DFT results

Q: What does r2SCAN+rVV10 give for the etch reaction MgCl2(s) + Hacnac(g) → MgCl(acnac)(g) + HCl(g) (acnac = 4-iminopent-2-en-2-olate) of bulk crystalline MgCl₂ (R-3m)?
A: The energy change of the overall reaction per etched atom is 2.24 eV.

Q: What does HSE06-D3(BJ)//r2SCAN+rVV10 give for the etch reaction SrF2(s) + Hacnac(g) → SrF(acnac)(g) + HF(g) (acnac = 4-iminopent-2-en-2-olate) of bulk crystalline SrF₂ (Fm-3m) (remark: only r2SCAN+rVV10 has a lab check's verdict)?
A: The energy change of the overall reaction per etched atom is 4.48 eV.

Task: estimate the rev-vdW-DF2//r2SCAN+rVV10 result for the reaction La* + 3 F* + 3 HBr(g) → La vacancy + LaBr3(g) + 3 HF(g) at a top La atom (originally bonded to 9 F) on LaF₃(0001) (surface unit cell of 1.33 nm²) (remark: r2SCAN+rVV10 missed its lab check on which materials etch).
Answer: energy change of the overall reaction per etched atom 5.55 eV

Q: What does HSE06-D3(BJ)//r2SCAN+rVV10 give for the reaction Zn* + 2 F* + Zn(C2H5)2(g) → Zn vacancy + 2 ZnF(C2H5)(g) at a top Zn atom (originally bonded to 4 F and 1 O) on fluorinated hexagonal wurtzite (P6_3mc) ZnO(10-10) with 11.9 F/nm² (surface unit cell of 1.34 nm²) (remark: r2SCAN+rVV10 missed its lab check on which materials etch; the surface is metastable, as it has a lower form)?
A: The energy change of the overall reaction per etched atom is 2.03 eV.

Task: estimate the r2SCAN+rVV10 result for the reaction Zr* + 4 F* + 2 SiBr4(g) → Zr vacancy + ZrF2Br2(g) + 2 SiFBr3(g) at a top Zr atom (originally bonded to 6 F) on β-ZrF₄(-111) surface (surface unit cell of 1.80 nm²) (remark: this method missed its lab check on which materials etch).
Answer: energy change of the overall reaction per etched atom 2.00 eV

Q: What does rev-vdW-DF2//r2SCAN+rVV10 give for the reaction Hf* + 4 F* + 4 SiBr4(g) → Hf vacancy + HfBr4(g) + 4 SiFBr3(g) at a top Hf atom (originally bonded to 6 F) on HfF4(100) (1.52 nm² cell) (remark: r2SCAN+rVV10 missed its lab check on which materials etch)?
A: The energy change of the overall reaction per etched atom is 1.64 eV.

Q: What does RPBE//r2SCAN+rVV10 give for the reaction Co* + 2 Cl* + C2H6(g) → Co vacancy + CoCl(C2H5)(g) + HCl(g) at a top Co atom (originally bonded to 5 Cl) on CoCl₂(10-14) (surface unit cell of 1.49 nm²) (remark: r2SCAN+rVV10 missed its lab check on which materials etch; another spin state is close in energy)?
A: The energy change of the overall reaction per etched atom is 2.75 eV.

Task: estimate the HSE06-D3(BJ)//r2SCAN+rVV10 result for the etch reaction CuCl2(s) + 2 Hhfac(g) → Cu(hfac)2(g) + 2 HCl(g) of bulk crystalline CuCl₂ (C2/m) (remark: only r2SCAN+rVV10 has a lab check's verdict).
Answer: energy change of the overall reaction per etched atom 1.53 eV

Q: What does r2SCAN+rVV10 give for the reaction Hf* + 4 F* + 2 NH3(g) → Hf vacancy + HfF4(NH3)2(g) at a top Hf atom (originally bonded to already come out onto the surface, 6.3 Å from its site, and has 6 F) on fluorinated (-111)-oriented slab of monoclinic HfO₂ with 18.3 × 10¹⁴ fluorine atoms per cm² (restructured surface, 1.31 nm² supercell) (remark: not checked against measurements; the surface has many rebuilt forms, and lower ones may exist; the surface is metastable, as it has a lower form)?
A: The energy change of the overall reaction per etched atom is 0.81 eV.

Q: What does r2SCAN+rVV10 give for the reaction Al* + 3 F* + 2 SiI4(g) → Al vacancy + AlFI2(g) + 2 SiFI3(g) at a top Al atom (originally bonded to 3 O and 3 F) on fluorinated α-Al₂O₃ (0001) surface with an F coverage of 15.3 nm⁻² (surface unit cell of 1.37 nm²) (remark: this method missed its lab check on which materials etch)?
A: The energy change of the overall reaction per etched atom is 4.36 eV.

Task: estimate the rev-vdW-DF2//r2SCAN+rVV10 result for the etch reaction GaF3(s) + 2 HCOOH(g) → GaF(HCOO)2(g) + 2 HF(g) of bulk crystalline GaF₃ (R-3c) (remark: only r2SCAN+rVV10 has a lab check's verdict).
Answer: energy change of the overall reaction per etched atom 1.75 eV

Task: estimate the HSE06-D3(BJ)//r2SCAN+rVV10 result for the reaction Zr* + 4 F* + H2(g) → Zr vacancy + ZrHF3(g) + HF(g) at a top Zr atom (originally bonded to already come out onto the surface, 6.4 Å from its site, and has 6 F) on fluorinated (-111)-oriented slab of monoclinic ZrO₂ with 18.0 × 10¹⁴ fluorine atoms per cm² (restructured surface, 1.33 nm² supercell) (remark: r2SCAN+rVV10 missed its lab check on which materials etch; the surface has many rebuilt forms, and lower ones may exist; the surface is metastable, as it has a lower form).
Answer: energy change of the overall reaction per etched atom 4.52 eV